Crystal  System  Method  Remark  Result
a-In-Sn-Zn-O (In:Sn:Zn = 3:1:2) containing an H_i defect  145-atom sample no. 2  HSE06 + transition-state theory with r2SCAN prefactors  a learned potential made the glass; the activation energy is too high, to judge by measurements on In-Ga-Zn oxides  E_a of defect diffusion in charge state +1, 100–400 °C 0.95 eV; log10 of the Arrhenius prefactor of the diffusivity in cm²/s for charge +1 between 100 and 400 °C -2.2
interstitial H in amorphous Ga-Zn-O with an Ga/Zn atomic ratio of 1/2  156-atom sample no. 3  HISS + transition-state theory with r2SCAN prefactors  a learned potential made the glass; the activation energy is too high, to judge by measurements  E_a of defect diffusion in charge state +1, 100–400 °C 1.55 eV; log10 of the Arrhenius prefactor of the diffusivity in cm²/s for charge +1 between 100 and 400 °C -0.8
a-In-Hf-Zn-O (In:Hf:Zn = 3:1:2) containing an H_i defect  mean over samples  HSE06 (relaxed in HSE06) + transition-state theory with r2SCAN prefactors  a learned potential made the glass; the activation energy is too high, to judge by measurements on In-Ga-Zn oxides  E_a of defect diffusion in charge state +1, 100–400 °C 1.26 eV
H_i in amorphous InGaZnO₄ with a low mass density of 5.24 g/cm³  168-atom sample no. 2  HSE06 (relaxed in HSE06) + transition-state theory with r2SCAN prefactors  a learned potential made the glass; the activation energy is too high, to judge by measurements  E_a of defect diffusion in charge state +1, 100–400 °C 0.90 eV